DFT results

2H-WS2 (P63/mmc) with 6.25% of the S atoms replaced by P (2.3×10²¹ cm⁻³), layered bulk, ordered array of neutral dopants, undoped r2SCAN+rVV10 cell / r²SCAN on r²SCAN+rVV10 geometries (remark: the same calculation in HSE06 missed its lab check) / SOC correction to m*_opt for the undoped host with rigid bands filled to the same hole density: 0.0 %
the gas-phase dissociative ionization e⁻ + Si(OH)(OEt)2 → Si(OH)(OEt) + OEt⁺ (rearranged) + 2 e⁻ / ωB97M-V//ωB97X-D3(BJ) (remark: not checked against measurements) / thermochemical threshold at 0 K: 8.86 eV
cubic C (space group Fd-3m), C interstitial (C(i)), charge -1, spin 1/2, about C2v symmetry, nucleus: C with 4 C at 1.40 to 1.58 Å, 2.2 Å from the atom with the most spin, mean of 2 alike / PBEsol on HSE06 geometries / ¹³C isotropic hyperfine parameter a_iso: 55.8 MHz / ¹³C anisotropic hyperfine parameter b (A∥ = a + 2b): 4.64 MHz / net spin within the atom's Voronoi cell: 0.036 electrons
wurtzite-structure GaN with 4.17% of its cation sites occupied by In, zero external stress, random alloy modelled by one Ga46In2N48 SQS, no domain walls / PBEsol (remark: not checked against measurements) / second-order elastic constant C11: 336 GPa / second-order elastic constant C12: 127 GPa / second-order elastic constant C13: 93 GPa / second-order elastic constant C33: 372 GPa / second-order elastic constant C44: 89 GPa
decomposition of adsorbed SiBrCl2 to adsorbed SiBrCl and adsorbed Cl on silicon-terminated TiSi(210) (indexed with b < c < a) / RPBE//rev-vdW-DF2 / activation energy from the adsorbed reactant: 0.13 eV
monoclinic LaNiGa (space group P2_1/c), r²SCAN geometry, a < b < c setting / LAK / v_F (Fermi-surface average): 3.07 ×10⁵ m/s
surface-fluorinated β-Ga2O3(010), 11.6 F nm⁻², reaction Ga* + 3 F* + HCl(g) → Ga vacancy + GaF2Cl(g) + HF(g) at a top Ga atom (originally bonded to 3 F and 2 O), periodic surface cell, 1.37 nm² in area / RPBE//r²SCAN+rVV10 (remark: r2SCAN+rVV10 missed its lab check on which materials etch; the surface is metastable, as it has a lower form) / overall energy of reaction per atom etched: 1.81 eV
non-crystalline In-Zn oxide of metal composition In:Zn = 5:1, In atom (neighbours O at 2.12, 2.17, 2.20, 2.24, 2.26 and 2.34 Å; nearest metal Zn at 3.09 Å; 5.13 Å from the defect) at an O vacancy (charge +1; the missing O was bonded to 3 In; nearest metals In at 2.1 Å, In at 2.5 Å, In at 2.6 Å, In at 3.1 Å and In at 3.3 Å) / LAK on r²SCAN geometries (remark: a learned potential made the glass; it may ionize in a larger cell; this form is never the stable one in HSE06) / s-projected atomic spin population (PAW sphere): 0.008 electrons / n_p↑ − n_p↓ within the atomic PAW sphere: 0.003 electrons / d-projected spin population within the atomic PAW sphere: 0.000 electrons
OH-terminated amorphous SiO2 (4.1 OH nm⁻²), reaction O-H* + Ru(EtCp)2 → O-Ru(EtCp)* + EtCpH (Ru(EtCp)2 = bis(ethylcyclopentadienyl)ruthenium) at a full inhibitor layer of CF3COOH (bound by CF3COOH + OH* → C2O2F3* + H2O; 3.4 per nm²), less one molecule per cell,, 10 Pa gas pressure, 1.45 nm² cell / transition-state theory on r²SCAN+rVV10 (remark: not checked against measurements; an unconfirmed saddle; one patch of a glass that a learned potential made; the slab has a lower form; with estimated vibrations) / Arrhenius activation energy for reaction from the adsorbed state (250 °C): 2.52 eV / log₁₀ of the Arrhenius prefactor for the surface reaction starting from the adsorbed state, in s⁻¹, at 250 °C: 11.1 / log10(k/s⁻¹) from the adsorbed state at 250 °C: -13.2 / log10(k_−1/s⁻¹) for the reverse step at 250 °C: 7.2 / log10 of the probability of reaction per gas-surface collision at 250 °C: -24.4
gas-phase reaction MoOF3 → MoF3 + O / rev-vdW-DF2//PBE0-D3(BJ) (remark: not checked against measurements) / enthalpy of reaction at 298 K: 661.3 kJ/mol
zinc-blende AlAs (space group F-43m), vacancy on As's site, charge +1, no free-carrier scattering, 1e20 defects/cm³ / PBEsol (partly with r²SCAN force constants) + T-matrix and Boltzmann transport (remark: the same calculation in r2SCAN missed its lab check on dopants that give free carriers; the defect's scattering is probably a little low; a lower structure may have been missed; this charge state may not be the stable one; rough, as an atom is too loosely held to be harmonic) / phonon thermal conductivity degradation (T = 300 K): 77 % / excess thermal resistivity at 300 K: 48 m K/kW
a-InGaZnO4 (low density, 4.75 g/cc), In atom (bonded to 5 O; 3.73 Å from the defect) at interstitial H (charge +1; as a hydroxyl; nearest metals Ga at 2.4 Å, In at 2.7 Å, Zn at 2.9 Å, In at 2.9 Å and Zn at 3.2 Å) / r²SCAN (remark: not checked against measurements; a learned potential made the glass; without the cell's charged background, about 0.2 eV higher per unit of positive charge; with the core hole its sign may differ) / initial-state indium 1s core-electron binding energy minus its mean value in the film without defects: -0.13 eV / In 1s binding energy shift without final-state effects, relative to the same atom in the absence of the defect: 0.19 eV